Simulation summary

Calculations on Si on In's site in ZnInGaO4 (R3m) with HSE06 (remark: a further charge may be stable; this method missed its lab check) yield a highest stable charge of 1 e and a lowest stable charge of 0.00 e.
Calculations on a pair made of As substituting for Si and interstitial F (As_{Si}–Fᵢ) in alpha-quartz SiO₂ (P3₂21) (charge +1, spin 1/2, about C1 symmetry, nucleus: O with 2 Si at 1.59 to 1.61 Å, 4.11 Å from the atom with the most spin) with PBEsol on HSE06 geometries yield an isotropic ¹⁷O hyperfine coupling a of -8.02 MHz, an axial ¹⁷O hyperfine coupling b (A∥ = a + 2b) of -3.77 MHz, a quadrupole coupling eQVzz/h of ¹⁷O of -4.80 MHz and a net spin on the atom (in its Voronoi cell) of 0.022 electrons.
With a mean-field microkinetic model on rev-vdW-DF2 (worse than guessing on published processes), we obtain for Ru thermal ALD on Ru(0001) with Ru(CH₂CHCHCH₂)(CO)₃ as the precursor and HCOOH as the co-reactant (doses: 10 Pa for 2 s then 100 Pa for 10 s, with 5 s purges) (remark: this model missed its lab check; the precursor already loosens a ligand as it lands; the model has no sink for the precursor's carbon, so any that stays limits growth; no sign that the precursor is stable; rests on which adsorbates are assumed to crowd each other; the precursor may go on decomposing, so the real window may end far lower; the film may be impure) a highest temperature of the ALD window (scanned from 50 to 400 °C) of 400 °C.
Calculations on As substituting for O (As_{O}) in m-HfO₂ (O site, CN = 3 (Hf), d_avg = 2.08 Å, M = 1 μB (q = 0), 0 μB (q = -1)) with HSE06 (remark: one charge is never the lowest (negative U); such barriers missed their lab check, and real ones can be far lower) yield a classical capture barrier from the configuration-coordinate curves (electron capture at charge 0) of 0.45 eV and a Marcus capture barrier (electron capture at charge 0) of 0.45 eV.